Calculated properties

We ran r2SCAN ΔSCF on r2SCAN+rVV10 geometries on a C atom (in C2H5O; bonded to 3 H and C) of reacted EtOH (split into C2H5O (on Hf) and H (on O)) on bare, unpassivated amorphous HfO2 (adsorbed at a surface density of 0.84 × 10¹⁴ per cm²) (remark: its lab check passed, but had no case like this; one small patch, and a learned potential made the glass; other products may be lower) and found that its core-level C 1s binding energy (from the vacuum level of the adsorbate-free surface, calibrated to one measured line) is 290.22 eV.
We ran r2SCAN ΔSCF on r2SCAN+rVV10 geometries on a C atom (bonded to N and 3 C; one of 2 alike) of intact adsorbed Mo(NtBu)2(NMe2)2 on a-SiO2 with F coverage of 4.1 nm⁻² (adsorbed at a surface density of 0.69 × 10¹⁴ per cm²) (remark: its lab check passed, but had no case like this; one small patch, and a learned potential made the glass; the surface is metastable, as it has a lower form) and found that its core-level C 1s binding energy (from the vacuum level of the adsorbate-free surface, calibrated to one measured line) is 291.77 eV.
When a C atom (in a molecule with no bond to the surface; bonded to 2 H and 2 C) of intact adsorbed (2,4-dimethylpentadienyl)(ethylcyclopentadienyl)ruthenium on β-Si3N4 (0001) facet functionalized with NH2 at 6.0/nm² and NH at 6.0/nm² (adsorbed at a surface density of 0.67 × 10¹⁴ per cm²) is calculated with PBEsol ΔSCF on r2SCAN+rVV10 geometries (remark: its lab check passed, but had no case like this), the core-level C 1s binding energy (from the vacuum level of the adsorbate-free surface, calibrated to one measured line) is 289.82 eV.